Within r2SCAN, CoLuSn in Pnma is found to have a size of the spin moment per cobalt atom with spin-orbit interaction included of 1.50 Bohr magnetons.